Simulation summary

Formula & Space group & Case & Method & Remark & Result \\
\hline
AlPt$_{2}$Sr$_{2}$ & C2/c, No. 15 & - & r2SCAN & - & bulk modulus 71 GPa \\
Mg$_{4}$O$_{9}$Ta$_{2}$ & P1, No. 1 & - & r2SCAN & - & calculated least direct gap 5.03 eV \\
CoLu$_{2}$O$_{14}$Se$_{2}$Te$_{2}$ & P$\bar{1}$, No. 2 & - & r2SCAN+U & the crystal is unstable & energy to give off O2 -2.73 eV per molecule \\
P$_{8}$Sb & C2/m, No. 12 & - & r2SCAN+rVV10 & - & elongation of the equilibrium shape 1.08; flatness of the equilibrium shape 3.33; share of the equilibrium shape on its main form of face 60 %; mean surface energy of the equilibrium shape 0.41 J/m²; formation energy of a 5 nm particle 0.113 eV per atom; sphericity of the equilibrium shape 0.71 \\
RhS$_{14}$V$_{7}$ & P$\bar{3}$, No. 147 & - & r2SCAN & - & shear modulus 42 GPa; Young's modulus 102 GPa \\
HfN$_{2}$Ti & P6$_{3}$/mmc, No. 194 & - & r2SCAN & - & volume 10.5 Å³ per atom \\
AgS$_{2}$Zr & R3m, No. 160 & no spin & r2SCAN & - & formation energy -1.19 eV per atom \\
AlCoLa$_{2}$O$_{6}$ & R$\bar{3}$, No. 148 & - & TASK & - & calculated excess of the least direct gap over the band gap in TASK 0.00 eV \\
Bi$_{3}$Th$_{5}$ & P6$_{3}$/mcm, No. 193 & - & r2SCAN+rVV10 & the magnetic order is undecided & net magnetic moment 0.16 μB per atom \\
La$_{2}$O$_{5}$Ti(100) surface & P2$_{1}$/c, No. 14 & - & PET-MAD & - & adsorption energy of whole H2O by a learned potential, which relaxed the structures -0.78 eV \\
Mo$_{2}$O$_{3}$ (molybdenum(III) oxide) & Pbcn, No. 60 & - & r2SCAN+U & - & calculated least direct gap 3.40 eV \\
CrB-type ScSi & Cmcm & - & r2SCAN & - & mean energy of a set of vacancies 2.13 eV \\